First-principles data

When B on Si's site with added H near the interface of SiO2 on Si0.75Ge0.25(001) strained to Si (3.5 angstroms inside the Si$_{0.75}$Ge$_{0.25}$ from interface 1) is calculated with TASK (remark: one site in one model; shallow levels aren't counted), the thermodynamically stable charge state for all Fermi levels in the Si$_{0.75}$Ge$_{0.25}$ gap is 0.00 e.